Simulation summary

MACE-MPA-0 (machine-learned potential) run on orthorhombic CdPtSn₂O₆ (Cmmm), -1.5% strain applied along the [001] axis (remark: without LO-TO splitting) finished: highest Γ-point phonon frequency = 629 1/cm
HSE06+D3(BJ) run on hexagonal W₂P₃ (P6₃/mmc) finished: electronic density of states near the Fermi level (within about 0.2 eV) = 0.470 states/eV per atom
PBEsol run on orthorhombic Sr₂CoO₃ (Immm), in the Ca₂CoO₃ lattice (remark: without LO-TO splitting) finished: highest Γ-point phonon frequency = 765 1/cm
PBEsol run on tetragonal In₃SbTe₂ (I4/mmm) finished: lowest q = 0 optical phonon frequency ν_opt (minus sign if imaginary) = 26.51 1/cm
PBEsol run on orthorhombic AlB₂As₂Sb (Imm2) finished: V/N = 18 Å³ per atom
DD-r2SCANH run on rhombohedral ordered Mg₀.₆Zn₀.₄S₀.₆Se₀.₄ (R3m), in the Cd₃Zn₂S₃Se₂ lattice finished: calculated direct gap E_g,dir = 3.603 eV
PET-MAD-S 1.6 (machine-learned potential) run on monoclinic K₂InBr₅ (C2) finished: lowest q = 0 optical phonon frequency ν_opt (minus sign if imaginary) = 27.83 1/cm
WC run on tetragonal Ti₃Ge (I4/mmm) finished: electronic density of states near the Fermi level (within about 0.2 eV) = 0.960 states/eV per atom, mean Fermi velocity ⟨v_F⟩ = 2.548 10⁵ m/s
HSE06 run on SrNi2Cu3 (P6/mmm) (remark: doubtful: it includes the strain energy of another functional's geometry) finished: E_form = 0.0 eV atom⁻¹
AM05 run on monoclinic In₃GaAsN₂Sb (Cm) (remark: doubtful: it includes the strain energy of another functional's geometry) finished: mixing energy relative to In₃GaAs₃Sb and In₃GaN₃Sb in the Cm structure = -8.266 meV per atom
HSE06+BSE run on tetragonal LaYO₂F₂ (P4mm) (remark: doubtful) finished: lowest direct exciton binding energy = 1.063 eV, lowest dipole-allowed exciton energy = 5.149 eV, BSE refractive index at 589 nm = 1.900
PBEsol run on tetragonal PdCu₂In (P4/mmm) finished: lowest q = 0 optical phonon frequency ν_opt (minus sign if imaginary) = 116.5 1/cm
LDA run on MoSnPb (Ima2) finished: V/N = 21 Å³ per atom
MS1 run on tetragonal Au₄Cd₂Sn₃BiSb₂ (I-42m) finished: E_form = -0.2 eV atom⁻¹
PBEsol run on orthorhombic KHg₂AlS₄ (I222) finished: E_form = -0.7 eV atom⁻¹
TM run on tetragonal Cu₅ZnSe (P4/mmm) finished: E_form = 0.0 eV atom⁻¹